Relaxed structures from a DFT study of Cu substituting for Al at the coincidence interface of RuAl(110) with Ti(0001)

They can include metastable forms and reference structures, such as a clean host or a free molecule. Learned potentials proposed many of the starting structures, and made any amorphous part.

A periodic cell (Al59CuRu60Ti72), relaxed in r2SCAN with the first 38 atoms held:
192
Lattice="8.9482 4.2182 0 -2.9827 12.6547 0 -0.1492 -0.9537 22.2344" pbc="T T T"
Ti 2.856 1.254 19.24
Ti 2.778 13.701 19.25
Ti -0.05 1.439 19.283
Ti -1.22 3.969 19.327
Ti 4.975 8.47 19.323
Ti 6.72 10.925 19.283
Ti 3.974 11.203 19.319
Ti 5.659 13.474 19.33
Ti 6.041 5.853 19.366
Ti 3.259 6.085 19.406
Ti 0.498 6.358 19.377
Ti 2.273 8.807 19.404
Ti -0.477 9.043 19.405
Ti 7.348 3.346 19.546
Ti 4.458 3.516 19.536
Ti 1.592 3.727 19.467
Ti 1.17 11.446 19.471
Ti -1.696 11.624 19.53
Ru 5.856 7.551 21.419
Ru 5.816 11.782 21.43
Ru -0.094 3.385 21.458
Ru 2.894 3.369 21.535
Ru -0.136 7.584 21.454
Ru 2.866 7.565 21.456
Ru -0.166 11.747 21.544
Ru 2.815 11.728 21.479
Ru -0.139 -0.886 21.566
Ru 5.859 3.344 21.566
Al 1.38 1.241 21.705
Al 4.337 1.221 21.696
Al -1.605 5.46 21.748
Al 4.301 13.88 21.736
Al 4.407 5.44 21.793
Al 7.379 5.45 21.752
Al 1.424 5.458 21.792
Al -1.681 9.682 21.786
Al 1.304 9.677 21.804
Al 4.324 9.673 21.759
Ru 0.042 2.204 1.522
Ru 3.01 2.194 1.506
Al 1.529 4.307 1.511
Al 4.509 4.3 1.537
Al 7.484 4.301 1.543
Ru 0.029 6.414 1.541
Ru 6.015 6.42 1.548
Al -1.478 8.517 1.498
Al 1.518 8.522 1.506
Al 4.511 8.524 1.496
Al 7.495 8.527 1.489
Ru 5.992 10.631 1.533
Al -1.471 12.74 1.536
Al 1.509 12.735 1.517
Al 4.485 12.732 1.495
Ru 2.994 14.838 1.517
Ru 5.967 14.838 1.543
Ru 3.027 6.416 1.562
Ru 0.005 10.626 1.565
Ru 3.005 10.629 1.554
Ru 0.033 0.088 3.627
Al 1.529 2.202 3.649
Ru 0.034 4.314 3.612
Ru 3.016 4.311 3.626
Ru 5.998 4.306 3.63
Ru 0.027 8.525 3.617
Ru 3.017 8.528 3.618
Ru 6.006 8.533 3.614
Ru 0.027 12.742 3.629
Ru 3.009 12.742 3.623
Ru 5.99 12.742 3.616
Al 4.501 2.199 3.652
Al -1.458 6.42 3.668
Al 1.526 6.422 3.671
Al 4.518 6.421 3.675
Al 7.5 6.42 3.66
Al -1.475 10.632 3.678
Al 1.516 10.634 3.68
Al 4.508 10.634 3.673
Al 4.494 14.851 3.663
Al 1.52 4.321 5.712
Al 4.511 4.32 5.728
Al 7.503 4.317 5.718
Al -1.458 8.538 5.726
Al 1.527 8.539 5.726
Al 4.523 8.541 5.72
Al 7.514 8.539 5.724
Al -1.471 12.754 5.737
Al 1.513 12.752 5.725
Al 4.508 12.754 5.726
Ru 0.039 2.212 5.758
Ru 3.017 2.217 5.763
Ru 0.041 6.434 5.776
Ru 3.023 6.427 5.778
Ru 6.01 6.427 5.771
Ru 0.027 10.644 5.784
Ru 3.018 10.645 5.78
Ru 6.01 10.649 5.778
Ru 3.014 14.867 5.769
Ru 5.994 14.86 5.777
Al 1.517 2.208 7.842
Al 4.502 2.203 7.847
Ru 3.035 8.549 7.842
Ru 6.046 8.551 7.841
Ru 3.004 12.752 7.838
Ru 0.005 0.096 7.883
Ru 0.085 4.339 7.871
Ru 3.026 4.339 7.871
Ru 6.011 4.322 7.864
Al -1.427 6.439 7.901
Al 7.521 6.447 7.859
Al 1.537 6.458 7.891
Al 4.533 6.456 7.861
Ru 0.034 8.55 7.862
Al -1.474 10.65 7.907
Al 1.52 10.649 7.9
Al 4.524 10.649 7.891
Ru 0.008 12.752 7.856
Ru 6.006 12.755 7.857
Al 4.505 14.851 7.882
Al 4.592 8.537 9.824
Al 4.467 12.739 9.837
Al 1.471 12.758 9.839
Ti 4.526 4.341 9.878
Al 7.467 4.319 9.942
Al 1.587 4.363 9.945
Al -1.461 8.541 9.89
Al 1.569 8.558 9.853
Al 7.589 8.554 9.868
Al -1.515 12.757 9.881
Ru 2.999 2.208 10.042
Ru 0.07 2.235 10.083
Ru 3.08 6.505 10.096
Ru 6.049 6.469 10.087
Ru 2.968 14.829 10.09
Ru 0.096 6.477 10.2
Ru 3.024 10.641 10.179
Ru 6.027 10.622 10.185
Ru 0.017 10.67 10.215
Ru 5.956 14.828 10.189
Ti 4.36 2.026 12.076
Ti 1.537 2.184 12.114
Ti 7.59 6.557 12.095
Ti 4.689 6.664 12.125
Cu 3.092 4.432 12.186
Ti 1.825 6.875 12.235
Ti 6.298 9.093 12.242
Ti 3.535 9.31 12.204
Ti 2.562 12.074 12.237
Ti 4.25 14.47 12.171
Ti -0.031 -0.12 12.334
Ti 0.839 9.631 12.289
Ti -1.89 9.975 12.323
Ti 5.317 11.776 12.26
Ti -0.183 12.313 12.261
Ti 6.025 4.293 12.407
Ti 0.201 4.704 12.351
Ti -0.919 7.206 12.353
Ti 0.048 1.51 14.521
Ti 5.49 13.397 14.544
Ti 2.699 13.696 14.498
Ti 2.872 1.195 14.554
Ti 7.381 3.333 14.637
Ti 4.467 3.568 14.585
Ti 1.724 3.797 14.571
Ti -1.166 3.994 14.589
Ti 6.183 5.93 14.59
Ti 3.331 6.038 14.579
Ti 4.947 8.412 14.584
Ti 2.181 8.606 14.586
Ti -0.635 8.902 14.61
Ti 6.627 10.769 14.606
Ti 3.834 11.013 14.564
Ti 1.051 11.265 14.607
Ti 0.495 6.343 14.68
Ti -1.738 11.55 14.65
Ti 4.326 1.967 16.975
Ti 1.461 2.18 16.983
Ti 7.569 6.601 17.001
Ti 4.768 6.835 17.005
Ti 2.017 7.106 17.048
Ti -0.808 7.373 17.033
Ti 6.461 9.232 17.014
Ti 3.658 9.499 16.998
Ti 0.88 9.707 17.028
Ti -1.927 9.939 17.045
Ti 5.315 11.835 16.981
Ti 2.501 12.054 17.003
Ti 4.203 14.386 17.007
Ti -0.139 -0.187 17.084
Ti 5.958 4.241 17.116
Ti 3.135 4.499 17.074
Ti 0.328 4.735 17.087
Ti -0.299 12.238 17.069

A periodic cell (Al59CuRu60Ti72), relaxed in r2SCAN with the first 38 atoms held:
192
Lattice="8.9482 4.2182 0 -2.9827 12.6547 0 -0.1492 -0.9537 22.2344" pbc="T T T"
Ti 2.856 1.254 19.24
Ti 2.778 13.701 19.25
Ti -0.05 1.439 19.283
Ti -1.22 3.969 19.327
Ti 4.975 8.47 19.323
Ti 6.72 10.925 19.283
Ti 3.974 11.203 19.319
Ti 5.659 13.474 19.33
Ti 6.041 5.853 19.366
Ti 3.259 6.085 19.406
Ti 0.498 6.358 19.377
Ti 2.273 8.807 19.404
Ti -0.477 9.043 19.405
Ti 7.348 3.346 19.546
Ti 4.458 3.516 19.536
Ti 1.592 3.727 19.467
Ti 1.17 11.446 19.471
Ti -1.696 11.624 19.53
Ru 5.856 7.551 21.419
Ru 5.816 11.782 21.43
Ru -0.094 3.385 21.458
Ru 2.894 3.369 21.535
Ru -0.136 7.584 21.454
Ru 2.866 7.565 21.456
Ru -0.166 11.747 21.544
Ru 2.815 11.728 21.479
Ru -0.139 -0.886 21.566
Ru 5.859 3.344 21.566
Al 1.38 1.241 21.705
Al 4.337 1.221 21.696
Al -1.605 5.46 21.748
Al 4.301 13.88 21.736
Al 4.407 5.44 21.793
Al 7.379 5.45 21.752
Al 1.424 5.458 21.792
Al -1.681 9.682 21.786
Al 1.304 9.677 21.804
Al 4.324 9.673 21.759
Ru 0.038 2.196 1.523
Ru 3.006 2.186 1.505
Al 1.525 4.3 1.513
Al 4.507 4.293 1.538
Al 7.479 4.294 1.547
Ru 0.027 6.406 1.541
Ru 6.012 6.412 1.55
Al -1.482 8.51 1.498
Al 1.511 8.514 1.507
Al 4.507 8.517 1.495
Al 7.494 8.52 1.492
Ru 5.989 10.622 1.534
Al -1.478 12.732 1.542
Al 1.504 12.728 1.517
Al 4.483 12.725 1.494
Ru 2.991 14.83 1.516
Ru 5.963 14.831 1.543
Ru 3.024 6.407 1.562
Ru 0.001 10.618 1.564
Ru 3.001 10.62 1.555
Ru 0.02 0.072 3.636
Al 1.522 2.185 3.648
Al 4.494 2.183 3.648
Ru 0.031 4.298 3.618
Ru 3.012 4.296 3.629
Ru 5.989 4.291 3.638
Ru 0.016 8.51 3.622
Ru 3.009 8.517 3.618
Ru 5.998 8.519 3.613
Ru 0.022 12.727 3.632
Ru 3.003 12.726 3.622
Ru 5.983 12.726 3.617
Al -1.464 6.405 3.669
Al 1.518 6.406 3.671
Al 4.51 6.408 3.675
Al 7.492 6.404 3.663
Al -1.481 10.618 3.675
Al 1.508 10.619 3.678
Al 4.5 10.619 3.673
Al 4.487 14.837 3.661
Al 1.529 4.301 5.729
Al 4.506 4.299 5.743
Al 7.476 4.296 5.746
Al -1.483 8.516 5.74
Al 1.518 8.521 5.722
Al 4.505 8.521 5.718
Al 7.497 8.521 5.715
Al -1.478 12.731 5.732
Al 1.515 12.73 5.733
Al 4.5 12.733 5.722
Ru 0.03 2.189 5.758
Ru 3.008 2.189 5.754
Ru 0.032 6.415 5.778
Ru 3.012 6.412 5.774
Ru 5.996 6.411 5.769
Ru 0.017 10.619 5.78
Ru 3.007 10.629 5.78
Ru 5.995 10.63 5.777
Ru 3.003 14.838 5.761
Ru 5.986 14.838 5.772
Al 1.518 2.191 7.84
Al 4.495 2.182 7.844
Ru 0.051 4.309 7.845
Ru 3.008 8.515 7.843
Ru 6.016 8.517 7.826
Ru 0.007 12.725 7.845
Ru 0.017 0.072 7.872
Ru 3.027 4.305 7.873
Ru 5.99 4.297 7.89
Al -1.455 6.42 7.888
Al 1.532 6.411 7.898
Al 4.51 6.41 7.877
Al 7.496 6.403 7.854
Ru 0.023 8.52 7.857
Al -1.483 10.613 7.892
Al 1.514 10.629 7.892
Al 4.503 10.62 7.901
Ru 3.027 12.733 7.851
Ru 5.949 12.735 7.886
Al 4.493 14.845 7.873
Al 4.565 8.498 9.817
Al 7.548 8.501 9.835
Al 1.475 12.741 9.828
Al 1.567 4.304 9.883
Al 4.513 4.308 9.929
Al 7.474 4.29 9.925
Al -1.482 8.504 9.876
Al 1.531 8.507 9.87
Al -1.511 12.729 9.875
Ru 2.99 2.182 10.048
Cu 4.432 12.725 10.002
Ru 0.046 2.199 10.06
Ru 6.036 6.436 10.085
Ru 2.979 14.808 10.068
Ru 5.958 14.79 10.146
Ru 0.047 6.396 10.193
Ru 3.051 6.455 10.152
Ru 0.016 10.639 10.199
Ru 2.998 10.609 10.167
Ru 6.001 10.597 10.159
Ti 4.411 2.044 12.044
Ti 1.512 2.198 12.075
Ti 7.572 6.573 12.096
Ti 4.306 14.492 12.108
Ti 4.706 6.755 12.16
Ti 6.355 9.155 12.202
Ti 3.606 9.399 12.199
Ti 5.382 11.836 12.197
Ti 2.607 12.093 12.215
Ti -0.034 -0.105 12.337
Ti 0.217 4.725 12.283
Ti 1.906 6.999 12.314
Ti -0.839 7.282 12.335
Ti 0.906 9.734 12.306
Ti -1.842 10.024 12.265
Ti -0.152 12.349 12.257
Ti 6 4.295 12.379
Ti 3.092 4.504 12.37
Ti 2.896 1.294 14.498
Ti 0.049 1.516 14.529
Ti 3.879 11.076 14.541
Ti 5.541 13.441 14.508
Ti 2.74 13.712 14.482
Ti 7.395 3.362 14.619
Ti 4.528 3.585 14.639
Ti 1.673 3.807 14.622
Ti -1.151 4.036 14.582
Ti 6.175 5.944 14.562
Ti 3.366 6.143 14.617
Ti 0.548 6.354 14.645
Ti 4.995 8.461 14.582
Ti 2.206 8.699 14.62
Ti -0.593 8.958 14.598
Ti 6.662 10.821 14.584
Ti 1.086 11.339 14.607
Ti -1.705 11.59 14.628
Ti 4.332 1.954 16.968
Ti 1.471 2.176 16.983
Ti 7.586 6.615 16.987
Ti 4.798 6.862 17.019
Ti -0.79 7.386 17.022
Ti 6.47 9.251 17.014
Ti 3.676 9.509 16.996
Ti 0.883 9.738 17.04
Ti -1.923 9.949 17.027
Ti 5.328 11.851 16.968
Ti 2.513 12.056 17.007
Ti 4.2 14.392 16.987
Ti -0.137 -0.19 17.093
Ti 5.976 4.254 17.111
Ti 3.146 4.494 17.118
Ti 0.337 4.757 17.08
Ti 2.008 7.129 17.066
Ti -0.298 12.255 17.061

A periodic cell (Al59CuRu60Ti72), relaxed in r2SCAN with the first 38 atoms held:
192
Lattice="8.9482 4.2182 0 -2.9827 12.6547 0 -0.1492 -0.9537 22.2344" pbc="T T T"
Ti 2.856 1.254 19.24
Ti 2.778 13.701 19.25
Ti -0.05 1.439 19.283
Ti -1.22 3.969 19.327
Ti 4.975 8.47 19.323
Ti 6.72 10.925 19.283
Ti 3.974 11.203 19.319
Ti 5.659 13.474 19.33
Ti 6.041 5.853 19.366
Ti 3.259 6.085 19.406
Ti 0.498 6.358 19.377
Ti 2.273 8.807 19.404
Ti -0.477 9.043 19.405
Ti 7.348 3.346 19.546
Ti 4.458 3.516 19.536
Ti 1.592 3.727 19.467
Ti 1.17 11.446 19.471
Ti -1.696 11.624 19.53
Ru 5.856 7.551 21.419
Ru 5.816 11.782 21.43
Ru -0.094 3.385 21.458
Ru 2.894 3.369 21.535
Ru -0.136 7.584 21.454
Ru 2.866 7.565 21.456
Ru -0.166 11.747 21.544
Ru 2.815 11.728 21.479
Ru -0.139 -0.886 21.566
Ru 5.859 3.344 21.566
Al 1.38 1.241 21.705
Al 4.337 1.221 21.696
Al -1.605 5.46 21.748
Al 4.301 13.88 21.736
Al 4.407 5.44 21.793
Al 7.379 5.45 21.752
Al 1.424 5.458 21.792
Al -1.681 9.682 21.786
Al 1.304 9.677 21.804
Al 4.324 9.673 21.759
Ru 0.036 2.193 1.524
Ru 3.004 2.183 1.506
Al 1.524 4.297 1.513
Al 4.504 4.29 1.537
Al 7.478 4.29 1.545
Ru 0.024 6.402 1.541
Ru 6.01 6.408 1.55
Al -1.485 8.506 1.497
Al 1.51 8.511 1.505
Al 4.503 8.514 1.498
Al 7.491 8.516 1.493
Ru 5.987 10.618 1.535
Al -1.481 12.729 1.54
Al 1.503 12.724 1.519
Al 4.48 12.722 1.495
Ru 2.989 14.826 1.516
Ru 5.961 14.827 1.543
Ru 3.023 6.404 1.562
Ru -0.001 10.615 1.565
Ru 2.999 10.617 1.553
Ru 0.016 0.066 3.636
Al 4.49 2.176 3.648
Ru 0.028 4.293 3.618
Ru 3.007 4.288 3.629
Ru 5.987 4.287 3.635
Ru 0.016 8.503 3.617
Ru 3.002 8.507 3.621
Ru 5.992 8.513 3.615
Ru 0.016 12.718 3.63
Ru 3 12.72 3.625
Ru 5.978 12.719 3.616
Al 1.518 2.178 3.65
Al -1.468 6.396 3.67
Al 1.515 6.399 3.672
Al 4.505 6.4 3.674
Al 7.489 6.4 3.664
Al -1.486 10.611 3.676
Al 1.506 10.611 3.678
Al 4.492 10.613 3.674
Al 4.483 14.83 3.661
Al 1.524 4.292 5.726
Al 4.501 4.29 5.742
Al 7.473 4.287 5.744
Al -1.471 8.506 5.722
Al 1.496 8.508 5.739
Al 4.497 8.512 5.719
Al 7.49 8.511 5.717
Al -1.484 12.721 5.735
Al 1.499 12.721 5.721
Al 4.499 12.722 5.733
Ru 0.025 2.181 5.761
Ru 3.003 2.18 5.756
Ru 0.027 6.405 5.778
Ru 3.006 6.405 5.775
Ru 5.989 6.403 5.768
Ru 0.014 10.608 5.78
Ru 2.997 10.613 5.782
Ru 5.988 10.621 5.778
Ru 2.999 14.831 5.76
Ru 5.978 14.826 5.772
Al 1.516 2.175 7.845
Al 4.483 2.18 7.846
Ru 0.05 4.289 7.841
Ru 2.996 8.511 7.849
Ru 5.999 8.505 7.827
Ru 0.001 12.715 7.849
Ru 2.983 12.714 7.833
Ru 0.003 0.06 7.874
Ru 3.018 4.299 7.87
Ru 5.989 4.284 7.886
Al -1.456 6.391 7.9
Al 1.521 6.41 7.896
Al 4.502 6.398 7.881
Al 7.487 6.393 7.854
Ru -0.019 8.505 7.891
Al -1.483 10.612 7.899
Al 1.49 10.601 7.902
Al 4.499 10.617 7.887
Ru 6.014 12.721 7.861
Al 4.485 14.819 7.865
Al 4.548 8.496 9.825
Al 7.541 8.475 9.822
Al 1.448 12.723 9.838
Al 4.449 12.713 9.823
Al 1.567 4.285 9.879
Al 4.509 4.298 9.923
Al 7.465 4.272 9.931
Al 1.509 8.496 9.89
Al -1.513 12.72 9.88
Cu -1.506 8.489 10.029
Ru 0.041 2.183 10.059
Ru 2.99 2.174 10.059
Ru 6.027 6.425 10.09
Ru 2.959 14.8 10.07
Ru 5.951 14.784 10.128
Ru 0.039 6.359 10.185
Ru 3.042 6.443 10.162
Ru -0.017 10.601 10.212
Ru 2.993 10.618 10.176
Ru 5.998 10.584 10.162
Ti 4.404 2.042 12.083
Ti 1.512 2.203 12.081
Ti 7.577 6.574 12.094
Ti 4.311 14.515 12.087
Ti 4.716 6.767 12.176
Ti 6.381 9.168 12.191
Ti 3.645 9.42 12.23
Ti -1.802 10.029 12.223
Ti 5.385 11.841 12.232
Ti 2.658 12.145 12.214
Ti -0.033 -0.104 12.345
Ti 0.221 4.74 12.254
Ti 1.93 7.025 12.332
Ti -0.802 7.34 12.261
Ti 0.962 9.783 12.325
Ti -0.141 12.367 12.26
Ti 5.995 4.304 12.388
Ti 3.094 4.517 12.361
Ti 2.892 1.305 14.511
Ti 0.058 1.526 14.531
Ti 5.56 13.472 14.507
Ti 2.761 13.729 14.493
Ti 7.394 3.376 14.633
Ti 4.527 3.6 14.648
Ti 1.682 3.826 14.614
Ti -1.138 4.036 14.578
Ti 6.188 5.953 14.568
Ti 3.376 6.152 14.624
Ti 0.545 6.371 14.626
Ti 5.015 8.478 14.582
Ti 2.226 8.712 14.631
Ti -0.584 8.962 14.568
Ti 6.696 10.835 14.568
Ti 3.883 11.083 14.556
Ti 1.1 11.377 14.613
Ti -1.685 11.584 14.606
Ti 4.338 1.96 16.973
Ti 1.473 2.19 16.986
Ti 7.589 6.618 16.988
Ti 4.802 6.869 17.019
Ti -0.784 7.394 17.012
Ti 6.477 9.259 17.01
Ti 3.682 9.511 17.004
Ti 0.886 9.746 17.039
Ti -1.917 9.953 17.024
Ti 5.335 11.855 16.969
Ti 2.517 12.059 17.012
Ti 4.208 14.395 16.991
Ti -0.128 -0.187 17.091
Ti 5.979 4.259 17.114
Ti 3.149 4.496 17.121
Ti 0.339 4.766 17.073
Ti 2.008 7.132 17.068
Ti -0.296 12.261 17.062

A periodic cell (Al59CuRu60Ti72), relaxed in r2SCAN with the first 38 atoms held:
192
Lattice="8.9482 4.2182 0 -2.9827 12.6547 0 -0.1492 -0.9537 22.2344" pbc="T T T"
Ti 2.856 1.254 19.24
Ti 2.778 13.701 19.25
Ti -0.05 1.439 19.283
Ti -1.22 3.969 19.327
Ti 4.975 8.47 19.323
Ti 6.72 10.925 19.283
Ti 3.974 11.203 19.319
Ti 5.659 13.474 19.33
Ti 6.041 5.853 19.366
Ti 3.259 6.085 19.406
Ti 0.498 6.358 19.377
Ti 2.273 8.807 19.404
Ti -0.477 9.043 19.405
Ti 7.348 3.346 19.546
Ti 4.458 3.516 19.536
Ti 1.592 3.727 19.467
Ti 1.17 11.446 19.471
Ti -1.696 11.624 19.53
Ru 5.856 7.551 21.419
Ru 5.816 11.782 21.43
Ru -0.094 3.385 21.458
Ru 2.894 3.369 21.535
Ru -0.136 7.584 21.454
Ru 2.866 7.565 21.456
Ru -0.166 11.747 21.544
Ru 2.815 11.728 21.479
Ru -0.139 -0.886 21.566
Ru 5.859 3.344 21.566
Al 1.38 1.241 21.705
Al 4.337 1.221 21.696
Al -1.605 5.46 21.748
Al 4.301 13.88 21.736
Al 4.407 5.44 21.793
Al 7.379 5.45 21.752
Al 1.424 5.458 21.792
Al -1.681 9.682 21.786
Al 1.304 9.677 21.804
Al 4.324 9.673 21.759
Ru 0.037 2.195 1.522
Ru 3.005 2.184 1.506
Al 1.523 4.298 1.515
Al 4.505 4.291 1.538
Al 7.478 4.293 1.545
Ru 0.025 6.403 1.541
Ru 6.01 6.41 1.549
Al -1.483 8.508 1.5
Al 1.51 8.512 1.505
Al 4.505 8.515 1.494
Al 7.493 8.517 1.493
Ru 5.988 10.62 1.535
Al -1.48 12.731 1.539
Al 1.503 12.725 1.516
Al 4.482 12.724 1.495
Ru 2.989 14.828 1.517
Ru 5.961 14.829 1.543
Ru 3.023 6.405 1.562
Ru -0.001 10.615 1.564
Ru 3 10.618 1.554
Ru 0.017 0.07 3.633
Al 1.519 2.182 3.648
Al 4.492 2.181 3.65
Ru 0.026 4.294 3.622
Ru 3.008 4.294 3.631
Ru 5.988 4.291 3.637
Ru 0.019 8.506 3.622
Ru 3.005 8.51 3.616
Ru 5.994 8.514 3.613
Ru 0.017 12.724 3.627
Ru 2.999 12.72 3.621
Ru 5.98 12.719 3.618
Al -1.466 6.399 3.67
Al 1.514 6.402 3.671
Al 4.506 6.402 3.673
Al 7.49 6.403 3.661
Al -1.485 10.613 3.675
Al 1.505 10.614 3.677
Al 4.495 10.616 3.672
Al 4.483 14.832 3.663
Al 1.524 4.296 5.728
Al 4.501 4.295 5.743
Al 7.472 4.293 5.743
Al -1.474 8.507 5.724
Al 1.526 8.512 5.74
Al 4.495 8.512 5.716
Al 7.483 8.515 5.728
Al -1.482 12.726 5.73
Al 1.501 12.725 5.718
Al 4.49 12.725 5.722
Ru 0.025 2.186 5.757
Ru 3.003 2.185 5.756
Ru 0.028 6.407 5.779
Ru 3.006 6.409 5.774
Ru 5.991 6.41 5.765
Ru 0.014 10.611 5.78
Ru 3 10.613 5.778
Ru 5.989 10.615 5.778
Ru 3 14.838 5.765
Ru 5.98 14.833 5.773
Al 1.515 2.178 7.842
Ru 0.042 4.299 7.844
Al 7.485 6.404 7.848
Ru 5.969 8.508 7.843
Ru -0.002 12.714 7.844
Ru 2.979 12.725 7.829
Ru 5.985 12.727 7.846
Ru 0.006 0.064 7.871
Al 4.484 2.184 7.85
Ru 3.016 4.297 7.87
Ru 5.99 4.291 7.887
Al -1.465 6.394 7.887
Al 1.532 6.41 7.896
Al 4.501 6.396 7.882
Ru 0.025 8.505 7.859
Ru 3.046 8.507 7.884
Al -1.484 10.611 7.897
Al 1.505 10.602 7.893
Al 4.491 10.622 7.898
Al 4.484 14.832 7.872
Al 7.521 8.493 9.825
Al 1.449 12.736 9.835
Al 4.428 12.731 9.821
Al 1.563 4.291 9.875
Al 4.508 4.297 9.922
Al 7.468 4.283 9.925
Al -1.491 8.497 9.865
Al 1.529 8.496 9.883
Al -1.516 12.721 9.88
Cu 4.559 8.501 9.99
Ru 0.041 2.194 10.053
Ru 2.986 2.175 10.058
Ru 6.021 6.435 10.075
Ru 2.963 14.813 10.081
Ru 0.025 6.373 10.186
Ru 3.04 6.442 10.155
Ru -0.002 10.614 10.209
Ru 2.982 10.625 10.163
Ru 5.98 10.61 10.162
Ru 5.949 14.789 10.151
Ti 4.402 2.033 12.086
Ti 1.507 2.201 12.076
Ti 7.559 6.579 12.067
Ti 4.705 6.769 12.143
Ti 4.296 14.493 12.131
Ti 6.392 9.185 12.208
Ti 3.657 9.414 12.177
Ti 5.42 11.873 12.204
Ti 2.649 12.13 12.2
Ti 0.225 4.737 12.263
Ti 1.937 7.017 12.318
Ti -0.797 7.321 12.319
Ti 0.951 9.77 12.315
Ti -1.819 10.04 12.271
Ti -0.152 12.361 12.268
Ti -0.042 -0.105 12.352
Ti 5.994 4.301 12.379
Ti 3.094 4.51 12.354
Ti 2.888 1.303 14.51
Ti 0.049 1.529 14.528
Ti 3.888 11.076 14.538
Ti 5.557 13.461 14.526
Ti 2.749 13.717 14.5
Ti 7.392 3.373 14.637
Ti 4.529 3.592 14.64
Ti 1.685 3.822 14.619
Ti -1.134 4.04 14.572
Ti 6.184 5.954 14.555
Ti 3.383 6.144 14.617
Ti 0.559 6.364 14.638
Ti 5.008 8.466 14.554
Ti 2.23 8.714 14.614
Ti -0.574 8.97 14.595
Ti 6.685 10.835 14.584
Ti 1.096 11.365 14.61
Ti -1.695 11.597 14.634
Ti 4.337 1.962 16.976
Ti 1.471 2.186 16.985
Ti 7.588 6.618 16.985
Ti 4.803 6.868 17.017
Ti -0.785 7.392 17.019
Ti 6.474 9.254 17.014
Ti 3.685 9.512 16.996
Ti 0.891 9.745 17.04
Ti -1.914 9.954 17.033
Ti 5.331 11.854 16.968
Ti 2.523 12.057 17.006
Ti 4.208 14.4 16.999
Ti -0.13 -0.185 17.096
Ti 5.976 4.262 17.113
Ti 3.147 4.497 17.117
Ti 0.339 4.763 17.076
Ti 2.011 7.134 17.063
Ti -0.289 12.26 17.064
